First-principles data

Task: estimate the HSE06 on r2SCAN geometries result for C [Fd-3m] (under equibiaxial tensile strain in the (110) plane, relaxed along the normal) (remark: not checked against measurements).
Answer: ideal biaxial strength estimated at the r2SCAN peak strain 101.8 GPa

Q: What does r2SCAN give for GaN [P63mc] (wurtzite-type, equal biaxial tensile strain parallel to (0001), out-of-plane lattice parameter optimized) (remark: not checked against measurements)?
A: The biaxial σ_ideal (true stress, first peak) is 32.8 GPa, the biaxial engineering strain ε_peak corresponding to the peak stress is 14 % and the ideal-strength-to-biaxial-modulus ratio is 0.073.

Task: estimate the HSE06 on r2SCAN geometries result for InP [F-43m] (under equibiaxial tensile strain in the (110) plane, relaxed along the normal) (remark: not checked against measurements).
Answer: ideal biaxial strength estimated at the r2SCAN peak strain 12.0 GPa